Simulation summary

Al(C2H5)3Cl* → Al(C2H5)3* + Cl* step on the (001) face of Al/Cu-terminated η2-CuAl, indexed with b < c < a / r²SCAN+rVV10//rev-vdW-DF2 (remark: the same calculation in rev-vdW-DF2 missed its lab check; only an estimate, as no saddle converged) / Ea from the adsorbed reactant: 0.87 eV
reaction Ru(cymene)(tmm)* → Ru(cymene)* + tmm* on Ru(0001) precovered with 7.5 O per nm², 1.59 nm² cell, cymene: p-cymene, tmm: trimethylenemethane / RPBE//rev-vdW-DF2 (remark: only an estimate, as no saddle converged; the reactant is unbound in this method, so this means little) / Ea from the adsorbed reactant: 0.20 eV
surface reaction Al(CH3CH(CH2)CH3)(ads) → Al(ads) + CH3CH(CH2)CH3(ads) on NiAl(100) with Al termination / rev-vdW-DF2 (remark: this method missed its lab check; the barrier may be too low, as DFT didn't follow the whole path) / Ea from the adsorbed reactant: 0.68 eV
decomposition of CH2CCC* to CHCCC* and H* on the Sc/Si-terminated (010) surface of ScSi indexed with c < a < b / rev-vdW-DF2 (remark: this method missed its lab check) / Ea from the adsorbed reactant: 1.08 eV
bond-breaking step that turns adsorbed HCN into adsorbed CH plus nitrogen adatom on Si/Ti-terminated Ti5Si3(0001) / RPBE//rev-vdW-DF2 (remark: the program warned about an electronic state) / Ea from the adsorbed reactant: 1.60 eV / apparent activation barrier, referenced to the gas-phase reactant: -1.63 eV
reaction Ni(CH2CHCH2)(Cp)* → Ni(Cp)* + CH2CHCH2* on Si-terminated NiSi2(111) precovered with 2.6 N(CH3)2 per nm², slab area 1.15 × 10⁻¹⁴ cm² per cell / rev-vdW-DF2 (remark: this method missed its lab check on clean surfaces' barriers) / Ea from the adsorbed reactant: 0.34 eV / apparent activation barrier, referenced to the gas-phase reactant: -0.93 eV / transition-state destabilisation relative to the clean surface, both energies referenced to the gas (positive = less stable): 0.48 eV
reaction Pt(CH2CHCH2)2* → Pt(CH2CHCH2)* + CH2CHCH2* on Si-terminated PtSi(011) (axes b < a < c) precovered with 2.5 H per nm², slab area 1.58 × 10⁻¹⁴ cm² per cell / optB88-vdW//rev-vdW-DF2 (remark: the same calculation in rev-vdW-DF2 missed its lab check on clean surfaces' barriers; the saddle is mainly another motion than the bond's breaking) / Ea from the adsorbed reactant: 0.34 eV / apparent activation barrier, referenced to the gas-phase reactant: -3.45 eV / transition-state destabilisation relative to the clean surface, both energies referenced to the gas (positive = less stable): -0.03 eV
the reaction CH3OH* → CH3O* + H* on Mo(321) precovered with 1.2 C6H6 per nm², 1.67 nm² cell / rev-vdW-DF2 (remark: this method missed its lab check on clean surfaces' barriers) / Ea from the adsorbed reactant: 0.33 eV / reverse barrier referenced to the products adsorbed separately: 2.13 eV
the reaction Hhfac* → hfac* + H* on Rh(100), Hhfac: hexafluoroacetylacetone (enol), hfac: hexafluoroacetylacetonate / optB88-vdW//rev-vdW-DF2 (remark: the same calculation in rev-vdW-DF2 missed its lab check) / Ea from the adsorbed reactant: 0.93 eV / apparent activation barrier, referenced to the gas-phase reactant: -1.54 eV
reaction AlH2(Me-amd)* → AlH(Me-amd)* + H* on Al/Ru-terminated RuAl(110), Me-amd: N,N'-dimethylacetamidinate / r²SCAN+rVV10//rev-vdW-DF2 (remark: the same calculation in rev-vdW-DF2 missed its lab check; the slab's lower magnetic state isn't used) / Ea from the adsorbed reactant: 0.06 eV / apparent activation barrier, referenced to the gas-phase reactant: -4.36 eV
the reaction MoO2Br2* → MoO2Br* + Br* on Si-terminated Mo3Si(110) precovered with 8.9 Si per nm², 1.35 nm² cell / r²SCAN+rVV10//rev-vdW-DF2 (remark: the same calculation in rev-vdW-DF2 missed its lab check on clean surfaces' barriers) / Ea from the adsorbed reactant: 0.26 eV / apparent activation barrier, referenced to the gas-phase reactant: -2.84 eV / transition-state destabilisation relative to the clean surface, both energies referenced to the gas (positive = less stable): 0.21 eV
HCHO* → CH2* + O* on the Al-terminated Ni2Al3(10-11) surface / RPBE//rev-vdW-DF2 / Ea from the adsorbed reactant: 0.97 eV / apparent activation barrier, referenced to the gas-phase reactant: -1.05 eV